At the PET-OMat-S (machine-learned potential) level, a (10-10)-oriented CoMn surface (space group R-3m, no. 166) (film thickness 4.2 Å) shows a specific surface energy of 2.68 J m⁻².
At the MACE-MPA-0 (machine-learned potential) level, a (100)-oriented MgAs2O6 surface (space group P4_2/mnm, no. 136) (film thickness 4.5 Å) shows a specific surface energy of 0.45 J m⁻².
At the vdW-DF level, a (110)-oriented AlScGaN3 surface (space group I4mm, no. 107) (film thickness 4.3 Å) (remark: doubtful: it includes the strain energy of another functional's geometry) shows a specific surface energy of 0.92 J m⁻².
According to PBEsol, the (100) surface of TiVSi2 (space group Immm) (5.1 Å film) has a specific surface energy of 2.07 J m⁻².
At the SevenNet-0 (machine-learned potential) level, a (110)-oriented NbP surface (space group I4_1md, no. 109) (film thickness 7.1 Å) shows a specific surface energy of 1.68 J m⁻².
According to PET-MAD-S 1.6 (machine-learned potential), the (11-20) surface of Al4PAs2Sb (space group P3m1) (6.1 Å film) has a specific surface energy of 0.71 J m⁻².
According to PBEsol+U, a (100)-oriented HfTiO4 surface (space group Pmn2_1, no. 31) (film thickness 7.8 Å) (remark: doubtful: it includes the strain energy of another functional's geometry) has a specific surface energy of 0.60 J m⁻².
At the r2SCAN level, a (001)-oriented Fe4Co surface (space group C2/c, no. 15) (film thickness 8.8 Å) (remark: doubtful: it includes the strain energy of another functional's geometry) shows a specific surface energy of 3.93 J m⁻².
At the r2SCAN level, a (100)-oriented KLaTiO4 surface (space group P4/nmm, no. 129) (film thickness 7.6 Å) (remark: doubtful: it includes the strain energy of another functional's geometry) shows a specific surface energy of 0.91 J m⁻².
At the optB88-vdW level, a (10-10)-oriented MgYAg surface (space group P-62m, no. 189) (film thickness 19.6 Å) (remark: doubtful: it includes the strain energy of another functional's geometry) shows a specific surface energy of 1.37 J m⁻².
At the PBE+D3(BJ) level, a (11-20)-oriented BaSi2 surface (space group P6/mmm, no. 191) (film thickness 8.2 Å) (remark: doubtful: it includes the strain energy of another functional's geometry) shows a specific surface energy of 0.58 J m⁻².
According to PW91, a (11-20)-oriented Cs2PtC2 surface (space group P-3m1, no. 164) (film thickness 11.5 Å) (remark: doubtful: it includes the strain energy of another functional's geometry) has a specific surface energy of 0.24 J m⁻².
At the PBEsol level, a (010)-oriented Ga3AlAs2P2 surface (space group Cm, no. 8) (film thickness 3.9 Å) shows a specific surface energy of 0.65 J m⁻².
At the PET-OMAD-S (machine-learned potential) level, a (100)-oriented TaNbN2 surface (space group Imm2, no. 44) (film thickness 7.2 Å) shows a specific surface energy of 3.32 J m⁻².
According to PBEsol, a (010)-oriented TaNbAsP surface (space group Imm2, no. 44) (film thickness 8.5 Å) (remark: doubtful: it includes the strain energy of another functional's geometry) has a specific surface energy of 2.79 J m⁻².
According to optB88-vdW, the (100) surface of In2AlAs3 (space group I-4m2) (8.4 Å film) (remark: doubtful: it includes the strain energy of another functional's geometry) has a specific surface energy of 0.68 J m⁻².
According to PBE, a (001)-oriented B1 NaF surface (film thickness 4.5 Å) (remark: doubtful: it includes the strain energy of another functional's geometry) has a specific surface energy of 0.19 J m⁻².
At the rigid-ion Morse (force field) level, the (100) surface of Mg5ZnO6 (space group C2/m) (12.7 Å film) shows a specific surface energy of 1.10 J m⁻².
At the r2SCAN level, the (010) surface of MgZn2Se3 (space group Imm2) (18.3 Å film) shows a specific surface energy of 0.42 J m⁻².
At the PET-OMat-S (machine-learned potential) level, a (100)-oriented Pt2GeSi surface (space group Pmma, no. 51) (film thickness 9.8 Å) shows a specific surface energy of 0.50 J m⁻².
According to r2SCAN, a (010)-oriented TiPdSi2 surface (space group P2_1/m, no. 11) (film thickness 3.5 Å) has a specific surface energy of 1.40 J m⁻².
According to PET-MAD-S 1.6 (machine-learned potential), a (010)-oriented Pt2SSe2Te surface (space group Cm, no. 8) (film thickness 5.7 Å) has a specific surface energy of 0.93 J m⁻².
According to PET-OMat-S (machine-learned potential), a (100)-oriented AlSc4N5 surface (space group I4/m, no. 87) (film thickness 3.5 Å) has a specific surface energy of 1.56 J m⁻².
According to LAK, a (100)-oriented Ga2AlAsSb2 surface (space group Imm2, no. 44) (film thickness 8.5 Å) (remark: doubtful: it includes the strain energy of another functional's geometry) has a specific surface energy of 0.61 J m⁻².
According to PBE, a (010)-oriented orthorhombic Mo2C surface (film thickness 12.1 Å) has a specific surface energy of 2.96 J m⁻².
At the MACE-MPA-0 (machine-learned potential) level, a (010)-oriented CoFe surface (space group Cmmm, no. 65) (film thickness 10.0 Å) shows a specific surface energy of 2.35 J m⁻².
At the WC level, a (010)-oriented TiSi surface (space group Cmmm, no. 65) (film thickness 6.3 Å) (remark: doubtful: it includes the strain energy of another functional's geometry) shows a specific surface energy of 1.34 J m⁻².
At the r2SCAN level, a (001)-oriented PtCu2Al2 surface (space group C2/m, no. 12) (film thickness 8.9 Å) shows a specific surface energy of 1.63 J m⁻².
According to SevenNet-0 (machine-learned potential), the (001) surface of Ca3NAs (space group Pnma) (10.0 Å film) has a specific surface energy of 0.60 J m⁻².
At the PBEsol level, the (110) surface of fluorite-type Al2Cu (space group Fm-3m) (10.1 Å film) shows a specific surface energy of 1.45 J m⁻².
According to PBE, a (010)-oriented M'-YTaO4 surface (space group P2/c, no. 13) (film thickness 16.3 Å) (remark: doubtful: it includes the strain energy of another functional's geometry) has a specific surface energy of 0.60 J m⁻².
According to r2SCAN, a (11-20)-oriented Al2PAs surface (space group R3m, no. 160) (film thickness 11.8 Å) (remark: doubtful: it includes the strain energy of another functional's geometry) has a specific surface energy of 0.93 J m⁻².